First-principles data

Crystal & Space group & Case & Method & Remark & Result \\
\hline
rhombohedral MgHg$_{4}$S$_{4}$Se & R3m & (0001) in-plane biaxial strain of +0.8% & PBEsol+D3(BJ) & - & cell volume per atom 25 Å³ per atom \\
monoclinic In$_{3}$GaP$_{3}$As & Cm & - & HSE06 hybrid DFT & - & calculated E$_{g}$^dir 1.152 eV \\
cubic BaSrMnWO6 & F-43m & - & DFT (PBEsol) & - & magnetic moment per atom 0.5 μB per atom \\
monoclinic Pt$_{3}$Pd$_{6}$Tl$_{2}$Cd & C2/m & - & rVV10 & doubtful: it includes the strain energy of another functional's geometry & formation energy -0.1 eV per atom \\
tetragonal Ti$_{2}$Ni$_{2}$InBi & I$\bar{4}$2d & - & DFT (PBEsol) & - & cell volume per atom 17 Å³ per atom \\
orthorhombic Sr$_{2}$IrNi$_{2}$ & Immm & - & HSE06 hybrid DFT & doubtful: it includes the strain energy of another functional's geometry & formation energy -0.1 eV per atom \\
hexagonal GeSb$_{4}$Te$_{7}$ & - & +0.75% uniaxial strain parallel to [11$\bar{2}$0] & r²SCAN+rVV10 & - & average lateral strain -0.242 % \\
orthorhombic SrMgZn$_{2}$H$_{8}$ & Cmmm & - & HSE06 hybrid DFT & - & formation energy 0.0 eV per atom \\